RPBE run on single Ni adatom on Cu(110) with both in-plane lattice constants reduced by 3% (remark: not checked against measurements) finished: hopping diffusion barrier in the second easiest direction = 1.421 eV, barrier for exchange with a surface atom = 0.171 eV